Simulation summary

According to r²SCAN, K2TaNbO6 in P4mm has a me* of 0.46 m0.
At the HSE level, Co2Te2BrCl in Pmm2 shows a calculated band gap of 0.00 eV.